Calculated properties

We ran DFT (r2SCAN) on LiFeAs (P4/nmm) and found that its threshold photon energy ħω_ib for interband absorption is 0.30 eV, its fraction of incident sunlight absorbed by an opaque specimen is 57 %, its visible light transmittance of a 10 nm film is 29 % and its average imaginary part of the interband relative permittivity (800–2500 nm) is 8.4.
We ran r2SCAN+rVV10 shifted to the HSE06 gap on Ba2InBiO (P21/m) and found that its computed absorption onset energy minus bandgap is 0.18 eV, its optical absorption edge at 10 μm⁻¹ (direct transitions only) is 1.47 eV, its α_dir(589 nm) is 28 per μm and its η_max of an ideal 0.5 μm thick solar cell (direct transitions only) is 9.7 %.
When orthorhombic Mo3Ni (#65) is calculated with DFT (r2SCAN), the zz component of the Ni electric-field-gradient tensor in its principal axis system is -0.45 ×10²¹ V/m², the asymmetry parameter η of the Ni EFG tensor is 0.86, the absolute value of the nuclear quadrupole coupling constant of nickel is 1.78 MHz and the highest nuclear quadrupole resonance frequency of nickel is 0.993 MHz.
When SrPtAsO6 (P312) is calculated with DFT (r2SCAN), the zz component of the Sr electric-field-gradient tensor in its principal axis system is -7.72 ×10²¹ V/m², the asymmetry parameter η of the Sr EFG tensor is 0.00, the absolute value of the nuclear quadrupole coupling constant of strontium is 57.0 MHz, the highest nuclear quadrupole resonance frequency of strontium is 9.49 MHz, the zz component of the As electric-field-gradient tensor in its principal axis system is 2.82 ×10²¹ V/m² and the asymmetry parameter η of the As EFG tensor is 0.00.
We ran DFT (r2SCAN) on orthorhombic La2Cu2Zn (#65) and found that its L* value is 83, its CIE a* is -1, its b* value is 9 and its C* value in CIELAB color space is 9.
When tetragonal HfZr2Zn3 (#123) is calculated with DFT (r2SCAN), the density of states at the Fermi energy including spin-orbit interaction is 0.17 per eV per atom and the cohesive energy with SOC is 3.90 eV atom⁻¹.
We ran r2SCAN shifted to the HSE06 gap on BeSeO3 (Pbca) and found that its optical absorption edge at 1 μm⁻¹ (direct transitions only) is 6.39 eV, its computed absorption onset energy minus bandgap is 0.21 eV, its optical absorption edge at 10 μm⁻¹ (direct transitions only) is 6.62 eV, its α_dir(589 nm) is 0.00 per μm and its η_max of an ideal 0.5 μm thick solar cell (direct transitions only) is 0.0 %.
When orthorhombic CrRuAs2 (#31) is calculated with DFT (r2SCAN), the arsenic 4p occupation number per atom is 3.5 and the occupied As 4p band center relative to the Fermi level is -3.99 eV.
We ran r2SCAN+rVV10 on monoclinic C4H12CuN2O4 (#14) and found that its computed bandgap is 1.7 eV.
We ran DFT (r2SCAN) on monoclinic Fe3Ni6Ir (#11) and found that its magnetization M is 1.4 Bohr magnetons per atom.
When monoclinic AgCuInCl6 (#5) is calculated with DFT (r2SCAN), the local magnetic moment on Ag is 0.05 μB and the local magnetic moment on Cu is 0.57 μB.
When hexagonal PdCu6Zn (#187) is calculated with DFT (r2SCAN), the plasma energy ħω_p is 6.48 eV, the rms band velocity at the Fermi level is 7.59 ×10⁵ m/s, the ρ·λ is 9.84 ×10⁻¹⁶ Ω m², the minimum plasma frequency is 6.01 eV, the highest plasma frequency ωp in any direction is 7.33 eV and the product of bulk resistivity and mean free path (ρ0λ) along the optimal axis is 8.51 ×10⁻¹⁶ Ω m².
When rhombohedral BaIr2Zn (#160) is calculated with DFT (r2SCAN), the mean Bader basin volume V_Bader of Ba is 28.7 Å³, the mean Bader basin volume V_Bader of Ir is 25.0 Å³ and the mean Bader basin volume V_Bader of Zn is 15.7 Å³.
When monoclinic Sc8PdAu2 (#12) is calculated with DFT (r2SCAN) (remark: metallic, and in good metals electrons carry most of the heat), the bulk modulus divided by modulus of rigidity is 2.11, the longitudinal speed of sound is 4.68 km/s, the vt is 2.53 km/s, the Debye velocity is 2.82 km/s, the θ_Debye is 302 K and the minimum lattice thermal conductivity is 0.70 W/m·K.
We ran hybrid DFT (HSE06) on monoclinic K2Zn3SnAs4 (#8) and found that its computed bandgap is 0.2 eV.
We ran DFT (r2SCAN) on monoclinic Nb6VW2 (#12) and found that its niobium 4d occupation number per atom is 4.3, its occupied Nb 4d band center relative to the Fermi level is -1.83 eV, its vanadium 3d occupation number per atom is 3.8, its occupied V 3d band center relative to the Fermi level is -1.34 eV, its tungsten 5d occupation number per atom is 5.0 and its occupied W 5d band center relative to the Fermi level is -1.94 eV.
We ran r2SCAN+rVV10 on triclinic C18H12F3NO3 (#2) and found that its ΔE(VB1–VB2) is 0.01 eV.
When monoclinic Gd4NCl5 (#12) is calculated with hybrid DFT (HSE06), the computed bandgap is 0.2 eV.
We ran r2SCAN+rVV10 on La3Rh3Bi4 (I-43d) and found that its L* value is 70, its CIE a* is -2, its b* value is -3 and its C* value in CIELAB color space is 3.
We ran DFT (r2SCAN) on tetragonal BaCoIrP2 (#119) and found that its V/N is 19 Å³/atom.
We ran r2SCAN+rVV10 on monoclinic C15H10CsNO5 (#4) and found that its computed bandgap is 2.2 eV.
When orthorhombic ZrRuAl (#63) is calculated with DFT (r2SCAN), the shortest Ru–Al distance is 2.59 Å and the shortest Zr–Ru distance is 2.75 Å.
When K3LuCl6 (R-3) is calculated with r2SCAN+rVV10 shifted to the HSE06 gap, the zero-frequency electronic refractive index is 1.61, the high-frequency dielectric constant ε∞ is 2.58, the refractive index n (λ = 589 nm) is 1.63, the optical birefringence (λ → ∞) is 0.003, the Δn at 589 nm is 0.003 and the constringence is 45.
When hexagonal CaFe6Ge6 (#191) is calculated with DFT (r2SCAN), the iron 3d occupation number per atom is 6.8, the occupied Fe 3d band center relative to the Fermi level is -2.85 eV, the germanium 4s occupation number per atom is 1.5, the occupied Ge 4s band center relative to the Fermi level is -9.19 eV, the germanium 4p occupation number per atom is 3.1 and the occupied Ge 4p band center relative to the Fermi level is -3.88 eV.